[DFT-r2SCAN] YScGa6 in P-6m2: spectral width of the indefinite-permittivity range = 0.00 eV, average imaginary part of the interband relative permittivity (800–2500 nm) = 46
[DFT-r2SCAN] rhombohedral Y2PdZn16 intermetallic in No. 160: color coordinate L* = 79, CIE a* = 2, CIELAB b* = -5, C* (CIELAB color) = 5
[DFT-r2SCAN] orthorhombic calcium lead titanium oxide (CaPbTi2O6) in No. 38: average Bader volume of Ca = 12.1 Å3, average Bader volume of Pb = 20.0 Å3, average Bader volume of Ti = 7.3 Å3, average Bader volume of O = 13.4 Å3
[DFT-r2SCAN] tetragonal Ni2Cu7Zn3 intermetallic in No. 139: real part of the dielectric constant at a wavelength of 633 nm = -13, imaginary part of the dielectric constant at a wavelength of 633 nm = 13